First-principles data

Within HSE06 at r2SCAN's lattice, the S_O defect in alpha-Al₂O₃ (charge 0, C2 symmetry, atom: the defect's S, with 4 Al as neighbours) is found to have an Einstein frequency along the stiffest axis (all other atoms fixed) of 584 cm-1.
The Ga_As-S_As complex in ZB GaAs (charge +1, Cs symmetry, atom: the defect's S, with 4 Ga as neighbours) was studied in HSE06 at r2SCAN's lattice (remark: the ground state's spin is unsure), where its highest single-atom vibrational wavenumber in a 64-site cell with one k-point and all other atoms frozen equals 257 cm-1.
The Si_Al defect in wurtzite AlN (space group P6₃mc) (charge -1, Cs symmetry, atom: the defect's Si, with 3 N and 2 Al as neighbours) was studied in RPBE at r2SCAN's lattice, where its Einstein frequency along the stiffest axis (all other atoms fixed) equals 514 cm-1.
S on C's site next to vanadium (V, which isn't a vacancy) on Si's site in 4H-SiC (space group P63mc) (4H polytype, charge 0, Cs but nearly C3v symmetry, atom: the defect's S, with 3 Si and 1 V as neighbours) was studied in HSE06 at r2SCAN's lattice, where its Einstein frequency along the stiffest axis (all other atoms fixed) equals 410 cm-1.
The Cl_S-Hᵢ complex in zinc-blende ZnS (charge 0, C2v symmetry, atom: the defect's H, with 2 Zn as neighbours) was studied in r²SCAN, where its Einstein frequency along the stiffest axis (all other atoms fixed) equals 1633 cm-1, its second-highest vibrational wavenumber from the single-atom partial Hessian (all other atoms frozen) equals 869 cm-1 and its Einstein wavenumber along the softest principal axis (all other atoms fixed) equals 691 cm-1.
Within RPBE, the O_N-V_B complex in h-BN (space group P6₃/mmc) (at the measured lattice, charge -2, C2 symmetry, atom: the defect's O, with 2 B as neighbours) is found to have an Einstein frequency along the stiffest axis (all other atoms fixed) of 954 cm-1.
Within r²SCAN, the C_Ge-Si_Ge complex in Ge-I (at the measured lattice, charge 0, C3v symmetry, atom: the defect's Si, with 1 C and 3 Ge as neighbours) is found to have an Einstein frequency along the stiffest axis (all other atoms fixed) of 349 cm-1, a second-highest vibrational wavenumber from the single-atom partial Hessian (all other atoms frozen) of 335 cm-1 and an Einstein wavenumber along the softest principal axis (all other atoms fixed) of 335 cm-1.
Within r²SCAN, the N_O-Si_Y complex in bixbyite Y₂O₃ (charge -2, C1 symmetry, atom: the defect's N, with 1 Si, 3 Y and 1 O as neighbours) is found to have an Einstein frequency along the stiffest axis (all other atoms fixed) of 755 cm-1, a second-highest vibrational wavenumber from the single-atom partial Hessian (all other atoms frozen) of 426 cm-1 and an Einstein wavenumber along the softest principal axis (all other atoms fixed) of 396 cm-1.
The C_As-Hᵢ complex in B3 AlAs (charge 0, C3v symmetry, atom: the defect's C, with 1 H and 3 Al as neighbours) was studied in r²SCAN, where its Einstein frequency along the stiffest axis (all other atoms fixed) equals 818 cm-1, its second-highest vibrational wavenumber from the single-atom partial Hessian (all other atoms frozen) equals 596 cm-1 and its Einstein wavenumber along the softest principal axis (all other atoms fixed) equals 596 cm-1.